Relaxed structures from a DFT study of Ru substituting for Co at the coincidence interface of Si-terminated CoSi2(111) with Ru(0001)

They can include metastable forms and reference structures, such as a clean host or a free molecule. Learned potentials proposed many of the starting structures, and made any amorphous part.

A slab (Co34Ru53Si70), relaxed in r2SCAN with the first 34 atoms held:
157
Lattice="9.3964 3.255 0 -7.5171 6.51 0 0 0 34.78" pbc="T T F"
Ru 3.912 2.855 12.574
Ru 2.38 4.944 12.574
Ru 4.955 5.226 12.574
Ru -1.651 2.217 12.725
Ru 1.214 2.445 12.683
Ru 6.659 3.095 12.683
Ru -4.788 6.826 12.725
Ru 0.772 7.237 12.725
Ru 3.374 7.486 12.683
Ru -3.25 4.467 12.837
Ru -0.377 4.727 12.837
Ru -2.039 7.086 12.837
Ru 9.387 3.257 13.3
Si -0.111 2.362 14.631
Si -5.432 5.419 14.631
Si -1.889 5.427 14.641
Si -0.124 8.499 14.631
Si 3.792 1.951 14.658
Si 1.656 5.5 14.658
Si 5.798 5.575 14.658
Co 3.749 4.342 14.96
Co 1.771 1.116 15.12
Co 7.531 4.242 15.12
Co 1.944 7.668 15.12
Co -3.706 4.341 15.526
Co -0.04 4.396 15.526
Co -1.921 7.544 15.526
Si 1.897 3.27 16.08
Si 5.603 3.274 16.08
Si 9.387 3.257 16.092
Si 3.747 6.482 16.08
Si -1.857 3.215 16.226
Si -3.821 6.505 16.226
Si 0.011 6.56 16.226
Ru 3.751 4.34 4.986
Ru 2.244 3.285 6.413
Ru 5.417 3.562 6.412
Ru 3.588 6.172 6.413
Ru 1.319 0.906 6.521
Ru -3.039 2.952 6.502
Ru -0.322 3.163 6.531
Ru 7.936 3.956 6.521
Ru -4.632 5.205 6.532
Ru -1.888 5.425 6.516
Ru 0.828 5.662 6.501
Ru -3.45 7.66 6.501
Ru -0.707 7.915 6.531
Ru 1.993 8.162 6.521
Ru 3.907 2.767 8.462
Ru 2.308 4.99 8.463
Ru 5.033 5.264 8.462
Ru -1.604 2.251 8.556
Ru 1.088 2.455 8.57
Ru 6.715 2.979 8.571
Ru 9.387 3.256 8.559
Ru -3.188 4.541 8.556
Ru -0.472 4.746 8.557
Ru -4.778 6.767 8.555
Ru -2.006 6.994 8.556
Ru 0.717 7.258 8.554
Ru 3.449 7.59 8.572
Ru 2.441 3.401 10.527
Ru 5.219 3.681 10.526
Ru 3.588 5.946 10.527
Ru -3.058 2.956 10.62
Ru 0.837 5.651 10.621
Ru -3.444 7.678 10.62
Ru 1.263 0.882 10.687
Ru -0.31 3.182 10.69
Ru 7.989 3.919 10.689
Ru -4.622 5.183 10.691
Ru -1.89 5.428 10.719
Ru -0.734 7.918 10.692
Ru 1.994 8.226 10.687
Si 3.748 4.341 17.514
Si 1.847 1.096 17.562
Si 7.508 4.317 17.563
Si 1.889 7.609 17.563
Si -3.767 4.337 17.753
Si -0.009 4.344 17.753
Si -1.894 7.596 17.753
Co 1.916 3.242 18.367
Co 5.614 3.302 18.368
Co 9.385 3.255 18.355
Co 3.713 6.475 18.368
Co -1.886 3.207 18.472
Co -3.813 6.53 18.472
Co 0.029 6.537 18.473
Si 0.027 2.154 19.178
Si 3.765 2.191 19.207
Si -5.68 5.399 19.178
Si -1.89 5.424 19.209
Si 1.88 5.397 19.206
Si 5.6 5.429 19.207
Si -0.017 8.719 19.179
Si 1.874 3.252 20.706
Si 5.625 3.259 20.706
Si 9.385 3.252 20.686
Si 3.744 6.503 20.706
Si -1.889 3.251 20.759
Si -3.772 6.508 20.759
Si -0.01 6.51 20.759
Co -0.002 2.158 21.472
Co 3.749 2.173 21.502
Co -5.661 5.417 21.472
Co -1.89 5.422 21.494
Co 1.872 5.418 21.502
Co 5.622 5.421 21.503
Co -0.01 8.689 21.473
Si -3.778 4.337 22.249
Si -0.009 4.329 22.249
Si -1.888 7.597 22.25
Si 1.869 1.077 22.254
Si 3.747 4.336 22.251
Si 7.508 4.339 22.255
Si 1.864 7.591 22.255
Si 0 2.168 23.768
Si 3.736 2.155 23.804
Si -5.651 5.408 23.767
Si -1.891 5.42 23.791
Si 1.866 5.432 23.804
Si 5.64 5.413 23.806
Si -0.021 8.682 23.767
Co 3.747 4.333 24.547
Co 1.853 1.055 24.568
Co -3.776 4.336 24.55
Co -0.012 4.327 24.55
Co 7.534 4.331 24.571
Co -1.885 7.592 24.551
Co 1.855 7.612 24.569
Si 1.877 3.243 25.319
Si -1.898 3.257 25.327
Si 5.626 3.257 25.321
Si -3.757 6.503 25.326
Si -0.015 6.49 25.328
Si 3.74 6.495 25.32
Si 1.87 9.756 25.335
Si -3.76 4.325 26.843
Si -0.011 4.344 26.842
Si -1.903 7.582 26.843
Si 1.837 1.041 26.851
Si 3.748 4.33 26.85
Si 7.551 4.326 26.854
Si 1.851 7.634 26.855
Co -1.893 3.217 27.623
Co 1.884 3.179 27.612
Co 5.678 3.294 27.614
Co -3.796 6.518 27.622
Co 0.015 6.513 27.622
Co 3.681 6.519 27.612
Si 1.858 5.34 28.25
Si 3.819 2.192 28.251
Si -0.008 2.287 28.274
Si -5.545 5.35 28.271
Si -1.892 5.417 28.263
Si 5.565 5.464 28.253
Si -0.122 8.609 28.275

A slab (Co34Ru53Si70), relaxed in r2SCAN with the first 34 atoms held:
157
Lattice="9.3964 3.255 0 -7.5171 6.51 0 0 0 34.78" pbc="T T F"
Ru 3.912 2.855 12.574
Ru 2.38 4.944 12.574
Ru 4.955 5.226 12.574
Ru -1.651 2.217 12.725
Ru 1.214 2.445 12.683
Ru 6.659 3.095 12.683
Ru -4.788 6.826 12.725
Ru 0.772 7.237 12.725
Ru 3.374 7.486 12.683
Ru -3.25 4.467 12.837
Ru -0.377 4.727 12.837
Ru -2.039 7.086 12.837
Ru 9.387 3.257 13.3
Si -0.111 2.362 14.631
Si -5.432 5.419 14.631
Si -1.889 5.427 14.641
Si -0.124 8.499 14.631
Si 3.792 1.951 14.658
Si 1.656 5.5 14.658
Si 5.798 5.575 14.658
Co 3.749 4.342 14.96
Co 1.771 1.116 15.12
Co 7.531 4.242 15.12
Co 1.944 7.668 15.12
Co -3.706 4.341 15.526
Co -0.04 4.396 15.526
Co -1.921 7.544 15.526
Si 1.897 3.27 16.08
Si 5.603 3.274 16.08
Si 9.387 3.257 16.092
Si 3.747 6.482 16.08
Si -1.857 3.215 16.226
Si -3.821 6.505 16.226
Si 0.011 6.56 16.226
Ru 9.386 3.257 4.895
Ru 7.775 4.016 6.45
Ru 1.452 1.013 6.451
Ru -3.051 2.938 6.514
Ru -0.315 3.185 6.505
Ru 2.424 3.405 6.495
Ru 5.225 3.658 6.495
Ru -4.617 5.185 6.505
Ru -1.886 5.423 6.528
Ru 0.85 5.665 6.515
Ru 3.602 5.958 6.497
Ru -3.465 7.677 6.513
Ru -0.734 7.913 6.504
Ru 2.021 7.992 6.451
Ru -1.595 2.268 8.549
Ru 1.113 2.494 8.521
Ru 3.907 2.741 8.517
Ru 6.668 2.98 8.521
Ru 9.387 3.255 8.511
Ru 2.284 5.002 8.519
Ru 5.057 5.277 8.518
Ru -4.767 6.751 8.549
Ru 0.698 7.258 8.548
Ru 3.469 7.55 8.522
Ru -3.187 4.538 8.565
Ru -0.471 4.746 8.566
Ru -2.008 6.995 8.564
Ru 2.43 3.394 10.542
Ru 5.23 3.674 10.542
Ru 3.587 5.959 10.541
Ru 1.268 0.898 10.64
Ru -3.043 2.961 10.635
Ru 7.972 3.915 10.641
Ru 0.826 5.661 10.634
Ru -3.447 7.662 10.634
Ru 2.006 8.212 10.641
Ru -0.298 3.164 10.691
Ru -4.645 5.181 10.692
Ru -1.889 5.429 10.731
Ru -0.725 7.938 10.692
Si 3.748 4.345 17.514
Si 1.847 1.101 17.562
Si 7.507 4.321 17.563
Si 1.889 7.613 17.563
Si -3.768 4.341 17.753
Si -0.009 4.349 17.753
Si -1.894 7.601 17.753
Co 1.915 3.247 18.367
Co 5.614 3.307 18.368
Co 9.385 3.26 18.355
Co 3.713 6.48 18.368
Co -1.886 3.212 18.472
Co -3.814 6.535 18.472
Co 0.029 6.543 18.472
Si 0.026 2.159 19.178
Si 3.764 2.196 19.207
Si -5.68 5.404 19.179
Si -1.89 5.43 19.209
Si 1.879 5.402 19.206
Si 5.599 5.434 19.207
Si -0.018 8.724 19.179
Si 1.873 3.261 20.706
Si 5.625 3.268 20.707
Si 9.385 3.262 20.686
Si 3.743 6.513 20.706
Si -1.89 3.261 20.759
Si -3.772 6.517 20.759
Si -0.01 6.52 20.759
Co -0.003 2.168 21.472
Co 3.748 2.182 21.502
Co -5.662 5.427 21.473
Co -1.891 5.432 21.494
Co 1.871 5.428 21.502
Co 5.621 5.431 21.503
Co -0.011 8.699 21.473
Si -3.779 4.347 22.249
Si -0.009 4.339 22.249
Si 1.868 1.087 22.254
Si 3.746 4.346 22.251
Si 7.507 4.349 22.256
Si -1.889 7.607 22.25
Si 1.863 7.601 22.255
Si -0.001 2.181 23.768
Si 3.735 2.168 23.805
Si -5.652 5.421 23.768
Si -1.892 5.433 23.791
Si 1.865 5.445 23.805
Si 5.639 5.426 23.806
Si -0.022 8.695 23.767
Co 3.746 4.346 24.547
Co 1.853 1.068 24.569
Co -3.777 4.349 24.551
Co -0.013 4.34 24.551
Co 7.533 4.345 24.572
Co -1.886 7.605 24.552
Co 1.854 7.625 24.57
Si -1.899 3.271 25.328
Si 1.876 3.256 25.32
Si 5.625 3.271 25.321
Si 9.386 3.259 25.335
Si -3.758 6.517 25.326
Si -0.016 6.503 25.328
Si 3.739 6.509 25.321
Si -3.761 4.339 26.843
Si -0.012 4.358 26.843
Si -1.904 7.596 26.843
Si 1.837 1.056 26.851
Si 3.746 4.345 26.851
Si 7.549 4.341 26.854
Si 1.85 7.648 26.855
Co -1.894 3.232 27.623
Co 1.883 3.194 27.613
Co 5.677 3.308 27.615
Co -3.797 6.533 27.622
Co 0.014 6.528 27.622
Co 3.681 6.534 27.613
Si 3.818 2.207 28.252
Si -0.01 2.302 28.274
Si -5.546 5.365 28.271
Si -1.893 5.432 28.264
Si 1.857 5.355 28.251
Si 5.564 5.479 28.253
Si -0.123 8.624 28.276
